DFT results

Si3N4 (space group P63/m, hexagonal), diffusion of interstitial La, β-phase, +3 charge state | r2SCAN | Em along [0 0 1] 0.26 eV
BN, diffusion of interstitial In, zinc-blende, +3 charge state | RPA+ on HSE06's orbitals (remark: In r2SCAN a form with the displaced host atom further from the guest, or the host further rearranged, lies up to 0.3 eV below the lowest compact form; this method missed its lab check) | migration energy Em for 3D transport 4.90 eV
GaP (space group F-43m, cubic), Ca–vacancy pair moving on the Ga sublattice, zinc-blende, -4 charge state | HSE06 (remark: The guest and the vacancy have formal charges of one sign, so they may repel, and be kept together only by the definition; The r2SCAN search in 216 sites also met a path whose top is at only about 1.9 eV) | migration barrier for 3D percolation 2.28 eV
GeO2 (space group P42/mnm, tetragonal), diffusion of interstitial Pd, rutile, +2 charge state | HSE06 | Em along [0 0 1] 0.89 eV